First-principles data

As measured, BiSe (P-3m1) has a formation enthalpy of -46.1 kJ/mol, or -0.2389 eV/atom (298.15 K). At the rVV10 level, nevskite (BiSe) in P-3m1, trigonal (remark: doubtful: it includes the strain energy of another functional's geometry) shows an energy of formation of -0.30 eV/atom. According to PBEsol, YAlSe3 (yttrium aluminum selenide) in R-3c, rhombohedral has a volume of 22.3 Å³/atom. At the r2SCAN+SOC level, In5Sb3As2 in I-4m2 (-2.25% biaxial strain in the (001) plane) (remark: doubtful) shows an energy relative to the unstrained cell of 7.320 meV/atom. According to PBEsol, KInHf2Se6 (potassium indium hafnium selenide) in Amm2, orthorhombic has a lattice constant a of 10.10 Å, a lattice constant b of 7.449 Å, a lattice constant c of 7.447 Å, a density of 5.835 g/cm³, a mean distance to the nearest neighbour of 2.690 Å and a shortest distance from In to its first shell of neighbours of 2.706 Å. According to PBEsol, V5B2Si T2 phase has a density of states within about 0.4 eV of the Fermi level of 0.472 states/eV per atom. At the WC level, a sheet of GeSb2Se2Te2 (+2.25% uniaxial strain along the shortest lattice vector) (remark: doubtful) shows an ionization energy of 5.82 eV. At the rev-vdW-DF2 level, AlBN2 in Pmm2, orthorhombic shows a computed smallest direct gap of 2.791 eV. At the PBE level, the La-In compound LaIn3 in Pm-3m, cubic shows a Drude plasma energy (mean over directions) of 5.633 eV and a resistivity times mean free path, ρλ (mean over directions) of 12.20 10⁻¹⁶ Ω m².